| Compound | Case | Functional | Remark | Result |
|---|---|---|---|---|
| a-InGaZnO (In:Ga:Zn = 3:2:1) | O atom (bonded to 2 In and 1 Ga at 1.84 to 2.20 Å), defect-free, melt-quenched sample 3 | r²SCAN | such values missed their lab check; a learned potential made the glass | quadrupole coupling C_Q of ¹⁷O 5.76 MHz; field-gradient asymmetry η 0.67 |
| amorphous ternary oxide containing indium and zinc in a mole ratio of 1 to 1 | O atom (bonded to 3 In and 1 Zn; 3.20 Å from the defect) at interstitial H (charge -1; as a hydroxyl; nearest metals In at 2.6 Å, In at 2.7 Å, In at 3.2 Å, In at 3.2 Å and In at 3.4 Å) | r²SCAN | such values missed their lab check; a learned potential made the glass; it may ionize in a larger cell; metals trap two of the electrons, and in HSE06 such forms are almost never as stable as charge +1 | quadrupole coupling C_Q of ¹⁷O 1.56 MHz; field-gradient asymmetry η 0.80 |
| amorphous ternary oxide containing gallium and zinc in a mole ratio of 1 to 1 | O atom (bonded to 1 Ga and 2 Zn; 3.13 Å from the defect) at interstitial H (charge -1; as H on metal; nearest metals Zn at 1.7 Å, Zn at 1.7 Å, Ga at 2.6 Å, Ga at 3.0 Å and Zn at 3.4 Å) | LAK on r²SCAN geometries | such values missed their lab check; a learned potential made the glass; the structure isn't a minimum in HSE06; usually not the lowest form at this charge | quadrupole coupling C_Q of ¹⁷O 4.11 MHz |
| a-InGaZnO (In:Ga:Zn = 2:3:1) | O atom (bonded to 2 In and 1 Ga; to 2 In, 1 Ga and 1 Zn without the defect; 3.37 Å from the defect) at interstitial H (charge +1; as a hydroxyl; nearest metals Ga at 2.6 Å, Zn at 2.6 Å, In at 2.7 Å, In at 2.7 Å and In at 2.7 Å) | HSE06 on r²SCAN geometries | such values missed their lab check; a learned potential made the glass; the structure isn't a minimum in HSE06; includes a lasting rearrangement of the glass | quadrupole coupling C_Q of ¹⁷O 3.66 MHz |
| a-InGaZnO (In:Ga:Zn = 1:2:1) | O atom (bonded to 1 In, 1 Ga and 1 Zn; 3.05 Å from the defect) at an O vacancy (charge +2; the missing O was bonded to 1 In, 1 Ga and 1 Zn; nearest metals Zn at 2.4 Å, Ga at 2.8 Å, In at 2.9 Å, Ga at 3.1 Å and Ga at 3.2 Å) | r²SCAN | such values missed their lab check; a learned potential made the glass | quadrupole coupling C_Q of ¹⁷O 5.89 MHz; field-gradient asymmetry η 0.60 |
| amorphous ternary oxide containing indium and gallium in a mole ratio of 3 to 1 | O atom (bonded to 3 In; 2.55 Å from the defect) at an O vacancy with one H 3.6 Å away (charge -1; as H on metal; the missing O was bonded to 3 In and 1 Ga; the metals nearest to the vacant site are Ga at 1.3 Å, In at 1.7 Å, In at 2.6 Å, In at 2.6 Å and In at 3.7 Å) | LAK on r²SCAN geometries | such values missed their lab check; a learned potential made the glass; metals trap two of the electrons, and in HSE06 such forms are almost never as stable as charge +1 | quadrupole coupling C_Q of ¹⁷O 5.42 MHz |
| amorphous ternary oxide containing gallium and zinc in a mole ratio of 1 to 5 | O atom (of a hydroxyl; neighbours Ga at 1.84 Å (which has 4 O), Zn at 2.03 Å (4 O); H at 0.987 Å; 0.99 Å from the defect) at interstitial H (charge +1; as a hydroxyl; nearest metals Zn at 2.3 Å, Zn at 2.4 Å, Zn at 2.4 Å, Ga at 2.6 Å and Zn at 3.1 Å) | LAK on r²SCAN geometries | such values missed their lab check; a learned potential made the glass; includes a lasting rearrangement of the glass; the sign means little, as η is near 1 | quadrupole coupling C_Q of ¹⁷O -5.87 MHz; field-gradient asymmetry η 0.83 |
| amorphous ternary oxide containing gallium and zinc in a mole ratio of 5 to 1 | O atom (bonded to 3 Ga; 3.54 Å from the defect) at an O vacancy holding one H (charge +1; as H on metal; the missing O was bonded to 3 Ga; nearest metals Ga at 1.8 Å, Ga at 1.8 Å, Ga at 2.0 Å, Zn at 2.9 Å and Ga at 3.0 Å) | LAK on r²SCAN geometries | such values missed their lab check; a learned potential made the glass; the sign means little, as η is near 1 | quadrupole coupling C_Q of ¹⁷O 3.42 MHz |
| amorphous In-Ga oxide (In:Ga = 1:5) | O atom (bonded to 3 Ga at 1.82 to 1.97 Å) (the lower in coupling of 2 such), defect-free, quenched sample 7 | r²SCAN | such values missed their lab check; a learned potential made the glass; the sign means little, as η is near 1 | quadrupole coupling C_Q of ¹⁷O -5.20 MHz; field-gradient asymmetry η 0.92 |
| amorphous InGaZnO4 of low density (4.75 g/cm³) | O atom (bonded to 1 In, 1 Ga and 1 Zn; to 2 In, 1 Ga and 1 Zn without the defect; 2.24 Å from the defect) at an O vacancy (charge +2; the missing O was bonded to 1 In, 1 Ga and 2 Zn; nearest metals Zn at 1.9 Å, Ga at 2.2 Å, In at 2.6 Å, Zn at 2.7 Å and Zn at 3.0 Å) | r²SCAN | such values missed their lab check; a learned potential made the glass; includes a lasting rearrangement of the glass | quadrupole coupling C_Q of ¹⁷O 5.18 MHz; field-gradient asymmetry η 0.26 |
| amorphous ternary oxide containing gallium and zinc in a mole ratio of 1 to 2 | O atom (bonded to 4 Zn; 3.51 Å from the defect) at an O vacancy holding two H (charge +2; as one H on metal and a hydroxyl; the missing O was bonded to 2 Ga and 1 Zn; nearest metals Ga at 1.9 Å, Ga at 1.9 Å, Ga at 2.9 Å, Zn at 3.0 Å and Zn at 3.3 Å) | LAK on r²SCAN geometries | such values missed their lab check; a learned potential made the glass | quadrupole coupling C_Q of ¹⁷O 1.73 MHz |
| a-InGaZnO (In:Ga:Zn = 1:3:6) | O atom (bonded to 1 Ga and 3 Zn; 3.81 Å from the defect) at an O vacancy with one H 3.6 Å away (charge -1; as H on metal; the missing O was bonded to 4 Zn; the metals nearest to the vacant site are Zn at 1.6 Å, In at 1.6 Å, Zn at 1.9 Å, Zn at 3.3 Å and Zn at 3.5 Å) | HSE06 on r²SCAN geometries | such values missed their lab check; a learned potential made the glass; metals trap two of the electrons, and in HSE06 such forms are almost never as stable as charge +1 | quadrupole coupling C_Q of ¹⁷O 3.24 MHz |